Calculated properties

At the HISS level, the oxygen vacancy (V_O) close to the interface of SnO(001) with amorphous Al2O3 (within a-Al2O3, 6.1 Å beyond interface 2, first shell of 3 Al) (remark: one site in one model; shallow levels aren't counted; a lower structure may be missing) shows a stable charge from the valence band maximum to the conduction band minimum of SnO of 2 e.